DFT results

According to PBEsol+SOC, a substitutional magnesium impurity at the molybdenum site in tetragonal BaMoO4 (site fraction 1/4) (remark: doubtful: the result may owe much to the strain of another method's geometry) has a total spin magnetic moment of the cell of 2 Bohr magnetons and a highest spin magnetic moment among all atomic sites of 0.427 Bohr magnetons.
According to RS-DDH, a neutral rubidium-site vacancy in ordered Rb0.5K1.5CuAs (Pm) (calculated in a cell of 32 atoms) (remark: doubtful) has a total spin magnetic moment of the cell of 1 Bohr magnetons.
At the r²SCAN level, a substitutional phosphorus impurity at the oxygen site (3-fold site) in ZnMn2SnO6 (zinc manganese tin oxide) (R3) (site fraction 1/24) shows a total spin magnetic moment of the cell of 31 Bohr magnetons and a highest spin magnetic moment among all atomic sites of 4.105 Bohr magnetons.
At the HISS level, Fe substituting for Sn in α-SnO (P4/nmm) (1 in 16) shows a total spin magnetic moment of the cell of 4 Bohr magnetons and a highest spin magnetic moment among all atomic sites of 3.543 Bohr magnetons.
According to HSE06, a neutral cobalt-on-germanium antisite defect in Co6BGe2 (P-62m) (calculated in a cell of 27 atoms) has a total spin magnetic moment of the cell of 29.31 Bohr magnetons and a highest spin magnetic moment among all atomic sites of 1.879 Bohr magnetons.
According to r²SCAN+rVV10, a substitutional magnesium impurity at the yttrium site in perovskite YTiO3 (site fraction 1/8) has a total spin magnetic moment of the cell of 7 Bohr magnetons and a highest spin magnetic moment among all atomic sites of 0.667 Bohr magnetons.
At the PBEsol level, a neutral oxygen-site vacancy in fluorite UO2 (calculated in a cell of 24 atoms) shows a total spin magnetic moment of the cell of 16.03 Bohr magnetons and a highest spin magnetic moment among all atomic sites of 2.032 Bohr magnetons.
At the r²SCAN+rVV10 level, a substitutional lead impurity at the chromium site in CrGaSe3 (chromium gallium selenide) (Cc) (site fraction 1/6) shows a total spin magnetic moment of the cell of 14 Bohr magnetons and a highest spin magnetic moment among all atomic sites of 3.065 Bohr magnetons.